DFT results

Formula & Space group & Functional & Theoretical direct band gap [eV] \\
\hline
MgMo2O10P2 & P1 & HSE & 1.97 \\